When interstitial H (charge -1; 0.1 Å into the Si from the interface; nearest its centre are H at 0.0 Å, Si at 1.5 Å and O at 2.3 Å) in a stack of SiO2 on Si(110) is calculated with PBEsol on HSE06 geometries (remark: atoms' shifts narrowly missed their lab check; one small model of the interface), the initial-state Si 2p binding-energy shift caused by the defect (one atom 1.5 Å from the defect's centre) is -0.86 eV, the initial-state O 1s binding-energy shift caused by the defect (one atom 2.3 Å from the defect's centre) is -1.09 eV, the initial-state Si 2p binding-energy shift caused by the defect (one atom 2.6 Å from the defect's centre) is -0.83 eV, the initial-state O 1s binding-energy shift caused by the defect (one atom 2.6 Å from the defect's centre) is -0.32 eV, the initial-state Si 2p binding-energy shift caused by the defect (one atom 2.9 Å from the defect's centre) is -0.41 eV and the initial-state Si 2p binding-energy shift caused by the defect (one atom 3.1 Å from the defect's centre, the lower in value of 2 sorts there) is -0.44 eV.
We ran PBEsol on HSE06 geometries on a Si dangling bond (backed by three Si) (charge -1; 0.5 Å into the Si from the Si/SiO2 interface at the channel's upper face; nearest its centre are Si at 0.0 Å, Si at 2.3 Å and Si at 2.3 Å) in a stack of HfO2/nitrided SiO2 on Si(001) (remark: atoms' shifts narrowly missed their lab check; one small model of the interface) and found that its initial-state Si 2p binding-energy shift caused by the defect (one atom 3.9 Å from the defect's centre, the 4th highest in value of 4 sorts there) is -0.38 eV, its initial-state Si 2p binding-energy shift caused by the defect (one atom 3.9 Å from the defect's centre, the 3rd highest in value of 4 sorts there) is -0.27 eV, its initial-state Si 2p binding-energy shift caused by the defect (one atom 3.9 Å from the defect's centre, the 2nd highest in value of 4 sorts there) is -0.21 eV, its initial-state Si 2p binding-energy shift caused by the defect (one atom 3.9 Å from the defect's centre, the highest in value of 4 sorts there) is -0.15 eV and its initial-state O 1s binding-energy shift caused by the defect (one atom 3.9 Å from the defect's centre) is -0.39 eV.